Calculated properties

Q: What does HSEsol+SOC give for LaY4Au [P4/mmm]?
A: The density of states within about 0.2 eV of the Fermi level is 1.111 states/eV per atom.